4H-carborundum, (10$\bar{1}$0) facet, 10.7 Å film, hydrogen-capped by GGA-PBEsol (remark: doubtful: it includes the strain energy of another functional's geometry) → E$_{surf}$ with the bulk solid and H$_{2}$ molecules as reference states -0.019 J/m²
zinc-blende Si$_{0.5}$Ge$_{0.5}$ (No. 216), (110) facet, 9.8 Å film, hydrogen-capped by PW91 (remark: doubtful: it includes the strain energy of another functional's geometry) → E$_{surf}$ with the bulk solid and H$_{2}$ molecules as reference states 0.185 J/m²
Ge (germanium), (111) facet, 13.1 Å film, hydrogen-capped by LDA → E$_{surf}$ with the bulk solid and H$_{2}$ molecules as reference states 0.171 J/m²